Q: What does LDA give for Cd4Se2STe (Pm)?
A: The formation energy is -0.51 eV/atom.